Calculations on SiC2N4 (Pn-3m, cubic) (+2.4% biaxial strain in the (111) plane) with DFT (r2SCAN) yield an onset of strong absorption (10 per μm) of 4.896 eV, a reflectance at 589 nm of 6.885 %, a refractive index at 589 nm of 1.712, an extinction coefficient at 589 nm of 0.000, a refractive index at 193 nm of 1.709 and an extinction coefficient at 193 nm of 1.230.
With hybrid DFT (HSE06), we obtain for CsGaSe2 (Immm, orthorhombic) (at 8 GPa) an onset of strong absorption (10 per μm) of 3.906 eV, a reflectance at 589 nm of 17.21 %, a refractive index at 589 nm of 2.418, an extinction coefficient at 589 nm of 0.000, a refractive index at 193 nm of 2.775 and an extinction coefficient at 193 nm of 1.742.